Simulation summary

1. strontium palladium bismuth antimonide (Sr4Pd8Bi3Sb) (Fmm2, no. 42): PET-OMat-S (machine-learned potential) bulk modulus K 38 GPa
2. Pt-Cu-Al compound Pt4Cu3Al (C2/m, no. 12): EAM (force field) (remark: doubtful: it relaxed to a cell whose proportions differ from the given one's by over 8%) bulk modulus K 193 GPa
3. CuAg3Zn2Sn2S8 (P1, no. 1): PET-OMat-S (machine-learned potential) bulk modulus K 53 GPa
4. Al4GaN3As2 (P1, no. 1): GGA-PBEsol bulk modulus K 126 GPa
5. KBiSSe (R3m, no. 160): PET-OMAD-S+D3(BJ) (machine-learned potential) bulk modulus K 42 GPa
6. Ti3Ru4Zn (R-3m): PET-MAD-S 1.6 (machine-learned potential) bulk modulus K 179 GPa
7. B19 TiAu (Pmma, no. 51): GGA-PBEsol bulk modulus K 151 GPa
8. yttrium iridium rhodium boride (Y2Ir4RhB4) (Fmmm, no. 69): GGA-PBEsol bulk modulus K 223 GPa
9. Co-Ni-Cu compound CoNiCu (P4/nmm, no. 129): GGA-PBEsol bulk modulus K 210 GPa
10. Rh-Zn-Al compound Rh3Zn2Al (Cmmm, no. 65): PET-OMAD-S (machine-learned potential) bulk modulus K 189 GPa
11. strontium iron oxide (SrFe2O6) (P-31m, no. 162): PET-OMat-S (machine-learned potential) bulk modulus K 94 GPa
12. In6PSb5 (C2/m, no. 12): MACE-MPA-0 (machine-learned potential) bulk modulus K 47 GPa
13. Sr-Ni-Cu compound SrNi4Cu8 (I4/mmm, no. 139): GGA-PBEsol bulk modulus K 135 GPa
14. Mo-W-Al compound Mo2W3Al (Cm, no. 8): HSE bulk modulus K 265 GPa
15. TiNi2Si6 (P-3m1): GGA-PBEsol bulk modulus K 147 GPa
16. Co2WSiGe (Cmcm, no. 63): HSE bulk modulus K 238 GPa
17. ruthenium nickel aluminum silicide (Ru2Ni3Al2Si3) (Amm2, no. 38): r²SCAN bulk modulus K 223 GPa
18. BaSr3Cu2Si4O14 (Cm, no. 8): HSE bulk modulus K 93 GPa
19. Fe4CoNi15 (P4/mmm): GGA-PBEsol bulk modulus K 225 GPa
20. Hf4Zr2CO2 (C2/m, no. 12): r²SCAN bulk modulus K 175 GPa
21. ScSiTe3 (P-31m, no. 162): PET-OMat-S+D3(BJ) (machine-learned potential) bulk modulus K 29 GPa
22. CuAg3Hg2Sn2S4Se4 (P1, no. 1): PET-OMAD-S (machine-learned potential) bulk modulus K 56 GPa
23. Ir-Co-Ni-Pt compound Ir4Co8NiPt (C2, no. 5): PET-OMat-S (machine-learned potential) bulk modulus K 150 GPa
24. Ag-Zn-Ga compound Ag3Zn3Ga2 (C2/m, no. 12): GGA-PBEsol bulk modulus K 91 GPa